{"compound": "orthorhombic strontium cerium oxide", "method": "HSE", "V/N [Å3/atom]": 15.8}
{"compound": "V₃O₇(OH)", "space_group": "P2₁/m", "system": "scheme: MBD-FI, parts: layers", "method": "HSE06+MBD-FI (on r²SCAN+rVV10's structures)", "interlayer binding energy (HSE06+MBD-FI) [meV/Å²]": 18.06}
{"compound": "ordered CuGaTe₁.₅S₀.₅", "space_group": "C2", "method": "r²SCAN+rVV10", "bulk elastic modulus [GPa]": 64}
{"compound": "La₂Zn₁₇", "space_group": "R3̄m", "method": "RPBE", "remark": "−0.70 eV on another face", "RPBE adsorption energy of Cl relative to that of OH [eV]": -0.966}
{"compound": "Tl₃GdBr₆", "space_group": "C2", "method": "HSE", "computed energy band gap [eV]": 3.90}
{"compound": "AgZn3InS5", "space_group": "P21", "method": "r²SCAN", "optical dielectric constant calculated with r2SCAN": 5.77}
{"compound": "ordered Hf₀.₂Zr₀.₈C", "space_group": "I4/mmm", "system": "neutral C monovacancy (VC), C-rich", "method": "r²SCAN", "E_form [eV]": 1.14}
{"compound": "Zr₂AlN (101̄0) surface", "space_group": "P6₃/mmc", "method": "RPBE", "RPBE-calculated hydrogen adsorption energy ΔE_H* [eV]": -0.76}
{"compound": "MgZn2BeO4", "space_group": "I-42m", "method": "HSE", "V/N [Å3/atom]": 10.4}
{"compound": "caesium silver bismuth chloride double perovskite", "space_group": "Fm3̄m", "method": "HSE", "computed smallest valence-to-conduction band separation at the same k-point [eV]": 3.84}
{"compound": "YCu2", "space_group": "Imma", "system": "(011) surface", "method": "r²SCAN", "E_vac − EF [eV]": 3.02}
{"compound": "Mg₈Ga₄TiO₁₆", "space_group": "P1̄", "method": "r²SCAN", "bulk elastic modulus [GPa]": 151}